First-principles data

cubic ruthenium tetroxide
functional: r2SCAN+rVV10
formation energy: -0.69 eV per atom
measured: RuO4 (phase not stated): formation enthalpy = -239.3 kJ/mol

hexagonal TlSc₃N₂ (space group No. 194)
functional: r2SCAN+rVV10
density: 6.74 g/cm³
energy above competing phases: -1 meV/atom
cohesive energy: 5.75 eV/atom
states at Fermi level: 0.31 per eV per atom

beta-bismuth trifluoride
functional: an optimally tuned hybrid with spin-orbit coupling
calculated band gap: 6.78 eV

Sr4Hf3TiO12 (space group Im-3m), (100) surface
functional: r2SCAN+rVV10
surface energy: 1.40 J/m²